First-principles data

DFT (PBEsol) run on cubic V3Si, neutral missing vanadium atom (Va_V), 32-atom cell (remark: doubtful) finished: electronic DOS in a window of about ±0.4 eV centered on the Fermi energy = 1.069 states/eV per atom
DFT (PBEsol) run on InCu3O2 (space group R-3m), Cd substituting for In, 1 in 4 finished: electronic DOS in a window of about ±0.4 eV centered on the Fermi energy = 0.159 states/eV per atom
DFT (LDA) run on tetragonal Al4Cu (space group I4/mmm) (remark: doubtful) finished: electronic DOS in a window of about ±0.4 eV centered on the Fermi energy = 0.319 states/eV per atom
LAK run on triclinic SnSi2CGe2 (space group P1), bismuth dopant on a tin site (Bi_Sn) (next to 2 C and 2 Ge), 1 in 6 finished: electronic DOS in a window of about ±0.4 eV centered on the Fermi energy = 0.092 states/eV per atom
DFT (r2SCAN) run on L12 TaCo3 (space group Pm-3m), neutral Co vacancy, 32-atom cell finished: electronic DOS in a window of about ±0.4 eV centered on the Fermi energy = 0.896 states/eV per atom
rSCAN run on WNbS3Te (space group P3m1), As substituting for S (site 3 of 3), 16.7% As (remark: doubtful) finished: electronic DOS in a window of about ±0.4 eV centered on the Fermi energy = 0.645 states/eV per atom
DFT (PBEsol) run on monoclinic Nb4TaHfN6 (space group Pm), oxygen dopant on a nitrogen site (O_N) (next to 1 Hf, 3 Nb and 2 Ta), 1 in 12 finished: electronic DOS in a window of about ±0.4 eV centered on the Fermi energy = 0.253 states/eV per atom
DFT (r2SCAN) run on orthorhombic MgLi2 (space group Cmcm), neutral missing magnesium atom (v_Mg), 36-atom cell finished: electronic DOS in a window of about ±0.4 eV centered on the Fermi energy = 0.452 states/eV per atom